DFT results

hydroxylated bixbyite In2O3(111), with 3.4 bridging OH per nm², those unreacted O-H bonds that were held in place (5 per cell) around the step O-H* + SiMe3(NMe2) → O-SiMe3* + HNMe2, 1.8 nm² cell
functional: finite-field PBEsol
remark: not checked against measurements; the product may have lower forms; each bond is taken as a local mode
total IR absorption intensity of these bonds' stretches in the step's product state (E-field along the surface normal): 80 km/mol

diamond(111) with each topmost C atom bonded to one H atom, those unreacted C-H bonds that were held in place (11 per cell) around the step C-H* + Hf(NMe2)4 → C-Hf(NMe2)3* + HNMe2, cell area 0.9 nm²
functional: finite-field PBEsol
remark: not checked against measurements; each bond is taken as a local mode
integrated molar absorption coefficient summed over their IR stretching bands (before the step, field normal to the surface): 140 km/mol

α-cristobalite SiO₂(101) slab bearing 4.9 single silanols (≡Si-OH) per square nanometer of surface, those unreacted O-H bonds that were held in place (6 per cell) around the step O-Hf(NEtMe)(OH)2* + H2O → O-Hf(OH)3* + HNEtMe (earlier: Hf(NEtMe)4 binds at O-H and loses NEtMe as HNEtMe, then H2O replaces the grafted group's NEtMe with OH, releasing HNEtMe (twice)), cell area 1.6 nm²
functional: finite-field PBEsol
remark: not checked against measurements; the product may have lower forms; each bond is taken as a local mode
total IR absorption intensity of these bonds' stretches in the step's product state (E-field along the surface normal): 538 km/mol

Ge(100)-(2×1) with coadsorbed SH and H (one pair per dimer, all SH along one edge of the dimer row), those unreacted Ge-H bonds that were held in place (4 per cell) around the step S-H* + Hf(NMe2)4 → S-Hf(NMe2)3* + HNMe2, cell area 1.3 nm²
functional: finite-field PBEsol
remark: not checked against measurements; each bond is taken as a local mode
integrated molar absorption coefficient summed over their IR stretching bands (before the step, field normal to the surface): 36 km/mol

(0001) surface of β-Si₃N₄ bearing 6.0 NH₂ and 6.0 NH per square nanometer, those unreacted N-H bonds that were held in place (15 per cell) around the step Ru(dmbd)(CO)3 → Ru(dmbd)(CO)2* + CO (dmbd = 2,3-dimethylbutadiene), cell area 1.5 nm²
functional: finite-field PBEsol
remark: not checked against measurements; each bond is taken as a local mode
integrated molar absorption coefficient summed over their IR stretching bands (before the step, field normal to the surface): 172 km/mol

hydroxylated α-Al2O3(0001), with 15.3 bridging OH per nm², those unreacted O-H bonds that were held in place (15 per cell) around the step O-SiMe3* + Al2Me6 → O-Al2Me5* + SiMe4 (earlier: SiMe3(NMe2) binds at O-H and loses NMe2 as HNMe2), 1.4 nm² cell
functional: finite-field PBEsol
remark: not checked against measurements; the product may have lower forms; each bond is taken as a local mode
total IR absorption intensity of these bonds' stretches in the step's product state (E-field along the surface normal): 131 km/mol